Computed values

- Sc<sub>5</sub>Ge<sub>2</sub>As (No. 140): r²SCAN saturation magnetisation μ_0M_s 0.16 T, spin polarization P at the Fermi energy 67 %
- Ce<sub>3</sub>Rh<sub>4</sub>Si<sub>4</sub> (No. 71): r²SCAN saturation magnetisation μ_0M_s 0.14 T, spin polarization P at the Fermi energy 51 %
- FeNi4Ir2 (C2/m): r²SCAN saturation magnetisation μ_0M_s 1.01 T, spin polarization P at the Fermi energy -38 %
- Na2MgUS4 (P2/m): r²SCAN saturation magnetisation μ_0M_s 0.13 T
- V<sub>3</sub>O<sub>5</sub>F (No. 12): r2SCAN+U saturation magnetisation μ_0M_s 0.51 T, spin polarization P at the Fermi energy 100 %
- C8H9CuN5O3S (P-1): r2SCAN+rVV10 saturation magnetisation μ_0M_s 0.043 T
- Ba<sub>2</sub>Ca<sub>2</sub>Rh (No. 12): r2SCAN+rVV10 saturation magnetisation μ_0M_s 0.012 T, spin polarization P at the Fermi energy 6 %
- FrZnAmSe<sub>3</sub> (No. 63): r2SCAN+rVV10 saturation magnetisation μ_0M_s 0.37 T, spin polarization P at the Fermi energy 100 %
- Y<sub>5</sub>Hf (No. 65): r²SCAN saturation magnetisation μ_0M_s 0.033 T, spin polarization P at the Fermi energy -24 %
- Co<sub>10</sub>GeB<sub>3</sub> (No. 225): r²SCAN saturation magnetisation μ_0M_s 0.99 T, spin polarization P at the Fermi energy -73 %
- Fe<sub>12</sub>SiB<sub>5</sub> (No. 71): r²SCAN saturation magnetisation μ_0M_s 1.82 T, spin polarization P at the Fermi energy -44 %
- LaAg3Ti4O12 (Im-3): r²SCAN saturation magnetisation μ_0M_s 0.10 T, spin polarization P at the Fermi energy -100 %
- K<sub>6</sub>Hg<sub>3</sub>F<sub>14</sub> (No. 143): r²SCAN saturation magnetisation μ_0M_s 0.052 T
- CeGdAs (I4/mmm): r²SCAN saturation magnetisation μ_0M_s 1.08 T, spin polarization P at the Fermi energy -31 %
- CuMn<sub>5</sub>Cl<sub>12</sub> (No. 12): r2SCAN+U+rVV10 saturation magnetisation μ_0M_s 0.69 T
- KPu(PO4)2 (C2/m): r2SCAN+U saturation magnetisation μ_0M_s 0.18 T
- Y<sub>4</sub>ZnC<sub>2</sub>Bi (No. 187): r²SCAN saturation magnetisation μ_0M_s 0.079 T, spin polarization P at the Fermi energy -2 %
- UCr2Na2S6 (#12): r²SCAN saturation magnetisation μ_0M_s 0.40 T
- LaCuNb2O7Cl (Pbam): r2SCAN+U saturation magnetisation μ_0M_s 0.066 T
- AlCr<sub>4</sub>Te<sub>8</sub> (No. 216): r2SCAN+rVV10 saturation magnetisation μ_0M_s 0.37 T, spin polarization P at the Fermi energy 65 %
- Pu(IO<sub>3</sub>)<sub>4</sub> (No. 86): r2SCAN+rVV10 saturation magnetisation μ_0M_s 0.19 T
- NaCdF<sub>4</sub> (No. 14): r²SCAN saturation magnetisation μ_0M_s 0.13 T
- Fe2Ni3Pt (C2/m): r²SCAN saturation magnetisation μ_0M_s 1.40 T, spin polarization P at the Fermi energy -58 %
- MnCr<sub>3</sub>O<sub>8</sub> (No. 36): r2SCAN+U saturation magnetisation μ_0M_s 0.84 T
- K<sub>3</sub>MnBrF<sub>6</sub> (No. 127): r2SCAN+U saturation magnetisation μ_0M_s 0.17 T
- BaCu(SeO<sub>4</sub>)<sub>2</sub> (No. 2): r2SCAN+U saturation magnetisation μ_0M_s 0.070 T
- HgIn<sub>2</sub>NpCl<sub>6</sub> (No. 146): r2SCAN+rVV10 saturation magnetisation μ_0M_s 0.10 T
- RbFeSbF6 (P1): r2SCAN+U saturation magnetisation μ_0M_s 0.30 T
- FeCoRh<sub>2</sub> (No. 123): r²SCAN saturation magnetisation μ_0M_s 1.69 T, spin polarization P at the Fermi energy -71 %
- TiTa<sub>2</sub>Rh<sub>3</sub> (No. 65): r²SCAN saturation magnetisation μ_0M_s 0.021 T, spin polarization P at the Fermi energy 5 %
- TiMn<sub>2</sub>B<sub>4</sub> (No. 71): r²SCAN saturation magnetisation μ_0M_s 0.90 T, spin polarization P at the Fermi energy -2 %
- Sc5Sb (Cmmm): r²SCAN saturation magnetisation μ_0M_s 0.28 T, spin polarization P at the Fermi energy 30 %